Simulation summary

* RhCl2* → RhCl* + Cl* on Rh(100): harmonic transition-state theory on r2SCAN+rVV10//rev-vdW-DF2 (remark: the same calculation in rev-vdW-DF2 missed its lab check on barriers) log10 of the forward rate constant in s⁻¹ (200 °C) 10.5, log10 of the forward rate constant in s⁻¹ (300 °C) 10.9, log10 of the forward rate constant in s⁻¹ (400 °C) 11.3, log10 of the backward rate constant in s⁻¹ (300 °C, per site at unit coverages) 9.1
* breakdown of CF3C(O)2CC(CF3)O already adsorbed on iridium (100) into CC(CF3)O* and CF3C(O)O*: harmonic transition-state theory on rev-vdW-DF2 (remark: this method missed its lab check on barriers) log10 of the forward rate constant in s⁻¹ (200 °C) 8.8, log10 of the forward rate constant in s⁻¹ (300 °C) 9.6, log10 of the forward rate constant in s⁻¹ (400 °C) 10.2, log10 of the backward rate constant in s⁻¹ (300 °C, per site at unit coverages) 2.1